First-principles data

formula, symmetry, case, theory, result
GaLa₅Te₈, #82, "calcium on the lanthanum site (site 2 of 2), 1-in-10 replacement", optB88-vdW, calculated largest spacing between adjacent energy levels near the Fermi level 0.644 eV; calculated E_LUMO − E_HOMO 0.000 eV
PdCs₂S₂, #71, "chlorine on the sulfur site, 1-in-14 replacement", GGA-PBEsol, total magnetic moment per cell 1 μB; largest single-site spin moment (m_max) 0.211 μB